formula  symmetry  system  theory  remark  result
hydroxylated monoclinic HfO2(-111), with 2.3 terminal OH and 2.3 bridging OH per nm²  -  N atom (bonded to 2 C and Al, and to Hf of the surface; one of 2 alike) of intact adsorbed Al(NMe2)3, coverage 0.76 per nm²  r2SCAN ΔSCF on r2SCAN+rVV10 geometries  not checked against measurements  core-level N 1s binding-energy shift (relative to N bonded to 2 C and Al in gaseous Al(NMe2)3) -0.49 eV; initial-state part of the N 1s shift (relative to N bonded to 2 C and Al in gaseous Al(NMe2)3) 0.78 eV; final-state (screening) part of the N 1s shift (relative to N bonded to 2 C and Al in gaseous Al(NMe2)3) -1.27 eV
β-Si3N4  P63/m  Hf on Si's site next to O on N's site, charge +1, on the N site with 3 Si at 1.73 Å, atom: N with 2 Si at 1.70 to 1.71 Å and 1 Hf at 1.97 Å, 2.0 Å from the defect  r2SCAN ΔSCF  such values missed their lab check  core-level N 1s binding-energy shift (relative to the same site in the perfect crystal) -0.22 eV; core-level N 1s binding-energy shift (relative to the mean over N's sites in the perfect crystal) -0.12 eV; initial-state part of the N 1s shift (relative to the same site in the perfect crystal) -0.01 eV; final-state (screening) part of the N 1s shift (relative to the same site in the perfect crystal) -0.21 eV
amorphous InGaZnO4 with 6.9 OH per nm²  -  N atom (in C6H18N3Ta; bonded to 2 C and Ta; N-C 1.46 Å, N-Ta 1.94 Å) of the adsorbed product of the step O-H* + O-Ta(NMe2)4* → (O)2Ta(NMe2)3* + HNMe2 (earlier: Ta(NMe2)5 binds at O-H and loses NMe2 as HNMe2), coverage 0.86 per nm²  r2SCAN ΔSCF on r2SCAN+rVV10 geometries  not checked against measurements; one small patch, and a learned potential made the glass; the surface is metastable, as it has a lower form; the product may have lower forms  core-level N 1s binding-energy shift (relative to N bonded to 2 C and Ta in gaseous Ta(NMe2)5, a mean over 5 such atoms) 1.03 eV; initial-state part of the N 1s shift (relative to N bonded to 2 C and Ta in gaseous Ta(NMe2)5, a mean over 5 such atoms) 1.85 eV; final-state (screening) part of the N 1s shift (relative to N bonded to 2 C and Ta in gaseous Ta(NMe2)5, a mean over 5 such atoms) -0.82 eV
α-quartz SiO<sub>2</sub>(10-10) with 7.6 vicinal OH/nm²  -  N atom (in C5H16NSi, which has no bond to the surface; bonded to H, 2 C and Si; donating an H bond to O) of reacted SiMe3(NMe2) (turned into C5H16NSi (with H from the slab, with no bond to the surface)), adsorbate coverage of 0.76 per nm²  r2SCAN ΔSCF on r2SCAN+rVV10 geometries  not checked against measurements; other products may be lower  core-level N 1s binding-energy shift (relative to N bonded to 2 C and Si in gaseous SiMe3(NMe2)) 2.54 eV; initial-state part of the N 1s shift (relative to N bonded to 2 C and Si in gaseous SiMe3(NMe2)) 3.29 eV; final-state (screening) part of the N 1s shift (relative to N bonded to 2 C and Si in gaseous SiMe3(NMe2)) -0.75 eV
GaN  -  Ga-site Sn complexed with Ga-site Li (Sn<sub>Ga</sub>–Li<sub>Ga</sub>), charge -1, atom: N with 2 Ga at 1.90 Å, 1 Sn at 1.99 Å and 1 Li at 2.05 Å, 2.0 Å from the defect  r2SCAN ΔSCF  such values missed their lab check  core-level N 1s binding-energy shift (relative to the perfect crystal) -0.89 eV; initial-state part of the N 1s shift (relative to the perfect crystal) -0.89 eV; final-state (screening) part of the N 1s shift (relative to the perfect crystal) 0.00 eV
pseudomorphic Al0.25Ga0.75N on GaN(0001)  -  N atom (bonded to 4 Ga at 1.94 to 1.96 Å; 3.2 Å from the defect's centre; 6.1 Å into the GaN from the interface at the N face (000-1) of GaN) at an N vacancy (charge 0; spin moment 1 μB; 6.2 Å into the GaN from the interface at the N face (000-1) of GaN) in a stack  PBEsol ΔSCF on HSE06 geometries  atoms' shifts narrowly missed their lab check; one small model of the interface; the alloy is an ordered stand-in; the mean of any spin-split line  core-level N 1s binding-energy shift (relative to the mean line inside the GaN without the defect) -0.13 eV
bare Mo(110)  -  N atom (bonded to C and W, and to Mo of the surface; one of 2 alike) of intact adsorbed W(NtBu)2(NMe2)2, coverage 0.65 per nm²  RPBE ΔSCF on r2SCAN+rVV10 geometries  not checked against measurements; partly dissociated, with a bond stretched by over 18%; at best metastable, as a reacted form is lower  core-level N 1s binding-energy shift (relative to N bonded to C and W in gaseous W(NtBu)2(NMe2)2, after adding the adsorbate-free surface's work function) -0.55 eV
monoclinic ZrO<sub>2</sub>  P2<sub>1</sub>/c, monoclinic  Zr-site Ti complexed with O-site N (Ti<sub>Zr</sub>–N<sub>O</sub>), charge -1, on the O site with 4 Zr at 2.15 to 2.27 Å, atom: N with 1 Ti at 1.94 Å and 3 Zr at 2.17 to 2.29 Å, part of the defect  HSE06 ΔSCF on r2SCAN geometries  such values missed their lab check  core-level N 1s binding-energy shift (relative to N on O's site at charge -1) 0.18 eV
adsorbate-free Ta(110)  -  N atom (in C6H18N3Ti; bonded to 2 C and Ti, and to Ta of the surface; one of 2 alike) of the adsorbed product of the step Ti(NMe2)4 → Ti(NMe2)3* + NMe2*, adsorbate coverage of 0.81 per nm²  PBEsol ΔSCF on r2SCAN+rVV10 geometries  not checked against measurements; the product may have lower forms  core-level N 1s binding-energy shift (relative to N bonded to 2 C and Ti in gaseous Ti(NMe2)4, after adding the adsorbate-free surface's work function) 0.62 eV
Si<sub>3</sub>N<sub>4</sub> film on the Si(001) substrate  -  N atom (bonded to 3 Si at 1.75 to 1.78 Å; 2.4 Å from the defect's centre; 1.7 Å into the amorphous Si3N4 from the interface) at an N vacancy (charge +1; 1.6 Å into the amorphous Si3N4 from the interface) in a stack  PBEsol ΔSCF on HSE06 geometries  atoms' shifts narrowly missed their lab check; one small model of the interface  core-level N 1s binding-energy shift (relative to the mean line inside the amorphous Si3N4 without the defect) 0.20 eV; initial-state part of the N 1s shift (relative to the mean line inside the amorphous Si3N4 without the defect) 0.42 eV; final-state (screening) part of the N 1s shift (relative to the mean line inside the amorphous Si3N4 without the defect) -0.22 eV
bare alpha-Al<sub>2</sub>O<sub>3</sub> (0001)  -  N atom (bonded to H and 2 C, and to Al of the surface) of intact adsorbed HNEt2, adsorbate coverage of 0.73 per nm²  PBEsol ΔSCF on r2SCAN+rVV10 geometries  not checked against measurements  core-level N 1s binding-energy shift (relative to N bonded to H and 2 C in gaseous HNEt2) 1.35 eV
bare Pt(111)  -  N atom (bonded to 2 C and Si, and to Pt of the surface; one of 2 alike) of intact adsorbed SiMe2(NMe2)2, coverage 0.94 per nm²  RPBE ΔSCF on r2SCAN+rVV10 geometries  not checked against measurements  core-level N 1s binding-energy shift (relative to N bonded to 2 C and Si in gaseous SiMe2(NMe2)2, after adding the adsorbate-free surface's work function) 1.30 eV
polar-oriented GaN with Si<sub>3</sub>N<sub>4</sub> overlayers  -  N atom (bonded to 3 Si at 1.74 to 1.87 Å; 3.5 Å from the defect's centre; 3.7 Å into the amorphous Si3N4 from the interface at the Ga face (0001) of GaN) at an N vacancy (charge -1; 5.3 Å into the amorphous Si3N4 from the interface at the N face (000-1) of GaN) in a stack  PBEsol ΔSCF on HSE06 geometries  atoms' shifts narrowly missed their lab check; one small model of the interface  core-level N 1s binding-energy shift (relative to the same atom without the defect) -0.32 eV; initial-state part of the N 1s shift (relative to the same atom without the defect) -0.29 eV; final-state (screening) part of the N 1s shift (relative to the same atom without the defect) -0.03 eV
TiN(001)/m-HfO<sub>2</sub>(010)/TiN(001) stack with 7.5 extra O atoms per nm²  -  N atom (bonded to 4 Ti at 1.97 to 2.21 Å; 2.4 Å from the defect's centre; 0.5 Å into the electrode from the electrode's outer plane) at interstitial F (0.6 Å outside the electrode's outer plane) in a stack  PBEsol ΔSCF on r2SCAN geometries  atoms' shifts narrowly missed their lab check; one small model of the interface; includes a wider rearrangement of the stack; atoms move off their sites  core-level N 1s binding-energy shift (relative to the same atom without the defect) -0.65 eV; initial-state part of the N 1s shift (relative to the same atom without the defect) -0.56 eV; final-state (screening) part of the N 1s shift (relative to the same atom without the defect) -0.09 eV
AlN(10-10) fully covered with Al-NH<sub>2</sub> and N-H groups (one NH<sub>2</sub> per top Al, one H per top N)  -  N atom (in C6H18N3Sn; bonded to 2 C and Sn; accepting an H bond from N) of the adsorbed product of the step N-H* + Sn(NMe2)4 → N-Sn(NMe2)3* + HNMe2, adsorbate coverage of 1.08 per nm²  HSE06 ΔSCF on r2SCAN+rVV10 geometries  not checked against measurements; the product may have lower forms  core-level N 1s binding-energy shift (relative to N bonded to 2 C and Sn in gaseous Sn(NMe2)4) -1.54 eV
clean Ge(100)-p(2×2) surface with asymmetric dimers  -  N atom (in C6H18N3Ti; bonded to 2 C and Ti; one of 2 alike) of the adsorbed product of the step Ti(NMe2)4 → Ti(NMe2)3* + NMe2*, adsorbate coverage of 0.78 per nm²  PBEsol ΔSCF on r2SCAN+rVV10 geometries  not checked against measurements; the product may have lower forms  core-level N 1s binding-energy shift (relative to N bonded to 2 C and Ti in gaseous Ti(NMe2)4) 0.27 eV
dimerized (100) face of Si<sub>0.5</sub>Ge<sub>0.5</sub>, each dimer carrying OH on its silicon atom and H on its germanium atom, with the OH groups zigzagging from side to side along the row  -  N atom (in C8H26N4Sn; bonded to 2 C and Sn; accepting an H bond from O) of reacted Sn(NMe2)4 (turned into C8H26N4Sn (with H2 from the slab, on Ge)), adsorbate coverage of 0.82 per nm²  HSE06 ΔSCF on r2SCAN+rVV10 geometries  not checked against measurements; one random arrangement of the alloy; other products may be lower  core-level N 1s binding-energy shift (relative to N bonded to 2 C and Sn in gaseous Sn(NMe2)4) -0.46 eV
clean NiSi(010) surface (indexed in Pnma with b as the shortest axis)  -  N atom (bonded to 2 C and Hf, and to Si of the surface) of intact adsorbed HfCp(NMe2)3, adsorbate coverage of 0.44 per nm²  r2SCAN ΔSCF on r2SCAN+rVV10 geometries  not checked against measurements; the thin slab distorts; the surface is metastable, as it has a lower form  core-level N 1s binding-energy shift (relative to N bonded to 2 C and Hf in gaseous HfCp(NMe2)3, a mean over 3 such atoms, after adding the adsorbate-free surface's work function) 1.43 eV; initial-state part of the N 1s shift (relative to N bonded to 2 C and Hf in gaseous HfCp(NMe2)3, a mean over 3 such atoms, after adding the adsorbate-free surface's work function) 3.46 eV; final-state (screening) part of the N 1s shift (relative to N bonded to 2 C and Hf in gaseous HfCp(NMe2)3, a mean over 3 such atoms, after adding the adsorbate-free surface's work function) -2.03 eV
adsorbate-free Ru(0001)  -  N atom (bonded to 2 C and Zr, and to Ru of the surface; one of 3 alike) of intact adsorbed Zr(NEtMe)4, adsorbate coverage of 0.63 per nm²  PBEsol ΔSCF on r2SCAN+rVV10 geometries  not checked against measurements  core-level N 1s binding-energy shift (relative to N bonded to 2 C and Zr in gaseous Zr(NEtMe)4, after adding the adsorbate-free surface's work function) 1.03 eV
hydroxylated wurtzite ZnO(0001), with 5.6 bridging OH per nm²  -  N atom (in C5H14NOSn; bonded to 2 C and Sn, and to Zn of the surface) of the adsorbed product of the step O-Sn(iPr)(NMe2)2* + H2O → O-Sn(iPr)(NMe2)(OH)* + HNMe2 (earlier: Sn(iPr)(NMe2)3 binds at O-H and loses NMe2 as HNMe2), coverage 0.92 per nm²  r2SCAN ΔSCF on r2SCAN+rVV10 geometries  not checked against measurements; the slab has an unscreened polarization field; the product may have lower forms  core-level N 1s binding-energy shift (relative to N bonded to 2 C and Sn in gaseous Sn(iPr)(NMe2)3) -1.70 eV; initial-state part of the N 1s shift (relative to N bonded to 2 C and Sn in gaseous Sn(iPr)(NMe2)3) -0.48 eV; final-state (screening) part of the N 1s shift (relative to N bonded to 2 C and Sn in gaseous Sn(iPr)(NMe2)3) -1.22 eV
gaseous ethylenediamine  -  N atom (bonded to 2 H and C; N-C 1.46 Å), single molecule in vacuum  all-electron r2SCAN ΔSCF on r2SCAN+rVV10 geometries  -  core-level N 1s binding-energy shift (relative to N bonded to 3 H in gaseous NH3) -1.00 eV
BN  F-43m, cubic  H in an interstitial position complexed with B-site Mg (H<sub>i</sub>–Mg<sub>B</sub>), charge -2, atom: N with 3 B at 1.46 to 1.52 Å and 1 Mg at 1.85 Å, 1.9 Å from the defect  r2SCAN ΔSCF  such values missed their lab check  core-level N 1s binding-energy shift (relative to the perfect crystal) -3.09 eV; initial-state part of the N 1s shift (relative to the perfect crystal) -3.28 eV; final-state (screening) part of the N 1s shift (relative to the perfect crystal) 0.19 eV
clean (001)-oriented C54 TiSi<sub>2</sub> surface  -  N atom (bonded to 2 C and W, and to Ti of the surface) of intact adsorbed W(NtBu)2(NMe2)2, adsorbate coverage of 0.64 per nm²  RPBE ΔSCF on r2SCAN+rVV10 geometries  not checked against measurements; the thin slab distorts; the surface is metastable, as it has a lower form; partly dissociated, with a bond stretched by over 18%; a bond of the surface opens  core-level N 1s binding-energy shift (relative to N bonded to 2 C and W in gaseous W(NtBu)2(NMe2)2, after adding the adsorbate-free surface's work function) -1.62 eV
clean (010) surface of β-Ga<sub>2</sub>O<sub>3</sub>  -  N atom (in C2H6N; bonded to 2 C, and to Ga of the surface) of reacted SiH(NMe2)3 (split into C4H12N2Si (on Ga and O), H (on Ga) and C2H6N (on Ga)), adsorbate coverage of 0.73 per nm²  r2SCAN ΔSCF on r2SCAN+rVV10 geometries  not checked against measurements; the surface is metastable, as it has a lower form; other products may be lower  core-level N 1s binding-energy shift (relative to N bonded to 2 C and Si in gaseous SiH(NMe2)3) -0.15 eV; initial-state part of the N 1s shift (relative to N bonded to 2 C and Si in gaseous SiH(NMe2)3) 1.41 eV; final-state (screening) part of the N 1s shift (relative to N bonded to 2 C and Si in gaseous SiH(NMe2)3) -1.56 eV